Computed values

Calculations on an added Au atom in TiC (space group Fm-3m) (having taken the site of one C, which it pushed off) with r2SCAN yield a Bader charge of Au of -0.70 e, a magnetic moment of Au of 0 μB, a relaxation volume of 24.8 Å³, a shortest Au-C distance of 2.19 Å and a shortest Au-Ti distance of 2.42 Å.
With r2SCAN, we obtain for a substitutional gold impurity at the tungsten site in W2C (space group P-31m, no. 162) a Bader charge of Au of -0.35 e, a magnetic moment of Au of 0 μB, a relaxation volume of 4.4 Å³, a shortest Au-C distance of 2.24 Å and a shortest Au-W distance of 2.70 Å.
With r2SCAN, we obtain for an added Au atom in NbC (space group Fm-3m, no. 225) (on a C site, having kicked out the C atom) a Bader charge of Au of -0.88 e, a magnetic moment of Au of 0 μB, a relaxation volume of 23.3 Å³, a shortest Au-C distance of 2.20 Å and a shortest Au-Nb distance of 2.50 Å.
With r2SCAN, we obtain for interstitial Au in amorphous Ni60Nb40 (relaxed from the largest voids, site-averaged) (remark: a learned potential made the glass) a Bader charge of Au (at the easiest hop's saddle) of -0.97 e, a Bader volume of Au (at the easiest hop's saddle) of 19.6 Å³, a magnetic moment of Au (at the easiest hop's saddle) of 0 μB and a distance from Au to its nearest atom (at the easiest hop's saddle) of 2.45 Å.
With PBEsol, we obtain for cleavage through a sheet of Au on Co sites in the (0001) plane of Co (space group P63/mmc) (4.78 Au per nm² or 1 per 4 primitive cells of the plane, neutral cell, cut between atomic planes 1.98 Å apart, with Au in the crystal before cleaving) a Bader charge of Au of -0.67 e, a shortest Au-Co distance of 2.457 Å, a magnetic moment of Au of 0.14 μB and an expansion normal to the sheet of 0.19 Å.
Calculations on interstitial Au in wurtzite GaN (space group P63mc) (charge +1, atom: Au with 2 N at 1.97 to 2.04 Å and 4 Ga at 2.26 to 2.73 Å, part of the defect) with r2SCAN yield a Bader charge of Au (ground state) of 0.05 e.
Calculations on gold diffusion by exchange with a vacancy in RhAl (space group Pm-3m, no. 221) (on the Rh sublattice, in a pair with one Rh vacancy) with r2SCAN yield a Bader charge of Au (in the lowest state) of -2.25 e, a magnetic moment of Au (in the lowest state) of 0 μB, a relaxation volume (in the lowest state) of 1.2 Å³, a shortest Au-Al distance (in the lowest state) of 2.63 Å and a shortest Au-Rh distance (in the lowest state) of 2.97 Å.
Calculations on diffusion of interstitial gold in ZrB2 (space group P6/mmm, no. 191) with r2SCAN yield a Bader charge of Au (at the transition state) of -1.31 e, a magnetic moment of Au (at the transition state) of 0 μB, a relaxation volume (at the transition state) of 32.1 Å³, a shortest Au-B distance (at the transition state) of 1.86 Å and a shortest Au-Zr distance (at the transition state) of 2.40 Å.